First-principles data

| Compound | System | Method | Remark | (-1/-2) charge transition level above the VBM of amorphous HfO2 [eV] |
|---|---|---|---|---|
| extra O atom at an interstitial site near the amorphous HfO2/amorphous Al2O3 interface | 1.9 Å deep in a-Al2O3 from interface 1, coordination 1 Al + 2 Hf (q = +2), 2 Al + 1 Hf (q = -2) | TASK | one site in one model; a metastable level in HSE06; the defect moves or rebonds away from this site; not converged with the cell's size; its depth differs with its charge; the same calculation in HSE06 missed its lab check | 1.12 |